{"formula": "O/Sc(0001) at +3% strain", "xc": "the mean of r2SCAN and BEEF-vdW", "O adsorption energy at 1/4 ML [eV]": -6.60, "O adsorption energy from 1/4 to 1/2 ML [eV]": -6.52, "O adsorption energy from 1/2 to 1 ML [eV]": -6.37, "change in work function at 1/4 ML [eV]": 0.03, "upright O vibration at 1/4 ML [cm⁻¹]": 234, "energy of swapping the top two layers under oxygen [eV/atom]": 0.00}
{"formula": "O hopping along O-Si⁴⁺-O at a Si(110)/SiO2 interface, model B (around 23: Si-O-Si 139° and 128°)", "xc": "HSE06 (VASP, on relaxed structures, arrangements: 3, test path: True)", "migration barrier [eV]": 1.75}
{"formula": "a Σ5(210) grain boundary in Cu with C in hole 1", "xc": "r2SCAN (our DFT code, on a learned potential's structure, mesh ang: 32)", "segregation energy per defect [eV]": -0.8}
{"formula": "oxygen adsorbed on a single atomic layer of titanium over platinum on palladium (111) subjected to +3% strain", "xc": "r2SCAN (VASP, four layers)", "O adsorption energy at 1/4 ML [eV]": -6.90}
{"formula": "Al for Si in plane 3 (site 1, with 1 Ge and 3 Si as neighbours) at a contact of amorphous Ti0.50(Si,Ge)0.50 on Si0.5Ge0.5, wide sample 3", "xc": "a tunnelling model on HSE06 + spin-orbit coupling", "log10 of the contact resistivity in Ω cm²": -9.01}
{"formula": "B hopping along Se(for O)-Si⁴⁺-O at a Si(111)/SiO2 interface, model D (around 27: Si-O-Si 148° and 131°)", "xc": "r2SCAN (VASP, relaxed, arrangements: 3, force limit: 0.015)", "formation energy relative to the atom in crystalline Si [eV]": 2.81}
{"formula": "sample 23 of the contact of amorphous Ti0.50Si0.50 on silicon with Si replaced by B at plane 4, site 1 (4 Si neighbours)", "xc": "r2SCAN (our DFT code, on VASP's structure)", "segregation energy from the bulk [eV]": -0.43, "shift of the electron barrier [eV]": 0.620}
{"formula": "As for Si in plane 2 (site 2, with 4 Si as neighbours) at a contact of amorphous Mo0.33Si0.67 on Si, sample 1", "xc": "a tunnelling model on HSE06 + spin-orbit coupling", "log10 of the contact resistivity in Ω cm²": -9.11}
{"formula": "(10-11) grain boundary in Ru with interstitial O at site 2", "xc": "r2SCAN (our DFT code, on a learned potential's structure, cutoff ev: 700, mesh ang: 32)", "segregation energy per defect [eV]": -1.42, "boundary energy [J/m²]": -1.12}
{"formula": "the insertion of Al(CH3) into H3CH2Si-SH", "xc": "CCSD(T) at the basis limit", "insertion barrier [kJ/mol]": 43.89, "reaction energy [kJ/mol]": -166.46}
{"formula": "sample 2 of the contact of amorphous Mo0.33Si0.67 on silicon with Si replaced by Sb at plane 2, site 4 (4 Si neighbours)", "xc": "HSE06 + spin-orbit coupling", "segregation energy from the bulk [eV]": -1.00, "shift of the electron barrier [eV]": -0.231}
{"formula": "F migration along Ge–O–Si³⁺ (Ge on a Si³⁺ site) at the Si(110)/SiO2 interface in charge state -1 (model D, across bridge 13, Si–O–Si angle 137°)", "xc": "hybrid DFT (HSE06)", "formation energy relative to the atom in crystalline Si and a host with the same charge [eV]": -1.93, "migration barrier [eV]": 1.80}